Simulation summary

| Formula | Space group | System | Functional | Remark | Pair interaction energy E_int (negative values indicate attraction) [eV] |
|---|---|---|---|---|---|
| Cd9Al2Zn13O24 | Cm, #8 | pair in the close arrangement | PBEsol | doubtful: the reference from which the result counts may be unsound | 0.785 |
| Hg2B23P10As10Sb5 | P1, #1 | dopant pair: middle | PBEsol | doubtful: the cell isn't fully relaxed | -0.680 |